First-principles data

Ag2Al3Ba in P6/mmm
functional: r²SCAN
real relative permittivity (n² − k²) at 633 nm: -9.6
imaginary relative permittivity (2nk) at 633 nm: 21

Br6CaNaSm in P-31c
functional: r²SCAN+rVV10
CBM effective mass: 1.70 m₀

CsCdUBr6 in P312
functional: r²SCAN+U
net magnetic moment μ: 0.33 μB per atom

EuBi3O4Cl4 in Pmm2
functional: r²SCAN+rVV10
calculated bandgap energy: 0.15 eV